Computed values

Task: estimate the DFT-PBEsol result for K2AgSbO4 (I-4) (+1% isotropic strain within the (001) plane) (remark: without LO-TO splitting).
Answer: top optical phonon 658 cm-1

Q: What does DFT-HSE06 give for ScZrSnN (scandium zirconium tin nitride) (P-3m1) (remark: without LO-TO splitting)?
A: The top optical phonon is 526 cm-1.

Q: What does DFT-PBEsol give for Mg2Mn3O8 (magnesium manganese oxide) (P6_3mc) (remark: doubtful: the cells may differ in a second way, such as a distortion that only some of them made, so their differences needn't come from the stated change; without LO-TO splitting)?
A: The top optical phonon is 715 cm-1.

Task: estimate the DFT-HSE06 result for cubic MnZrF6 (remark: without LO-TO splitting).
Answer: top optical phonon 643 cm-1

Q: What does DFT-PBEsol give for CoNiIn2 intermetallic (P4/mmm) (remark: without LO-TO splitting)?
A: The top optical phonon is 197 cm-1.

Task: estimate the PET-OMat-S (machine-learned potential) result for PbCd2Te3 (lead cadmium telluride) (Cc) (remark: doubtful: it relaxed to a cell whose proportions differ from the given one's by over 8%; without LO-TO splitting).
Answer: top optical phonon 134 cm-1

Q: What does DFT-PBEsol give for In4O5Te (C2/m) (remark: without LO-TO splitting)?
A: The top optical phonon is 680 cm-1.

Task: estimate the PET-OMat-S (machine-learned potential) result for InGa3P2As2 (Pm) (remark: without LO-TO splitting).
Answer: top optical phonon 327 cm-1